Simulation summary

LDA gives Cu1 P2 Sn1 (I-42d, No. 122) (remark: without LO-TO splitting) an ω$_{max}$(Γ) of 346 cm⁻¹. PBEsol predicts that RbBaP (P63/mmc) (remark: without LO-TO splitting) has an ω$_{max}$(Γ) of 176 cm⁻¹.